DFT results

r2SCAN+rVV10 gives AsLiRb₂S₄ (I-42m) an average volume per atom of 25.4 A^3/atom.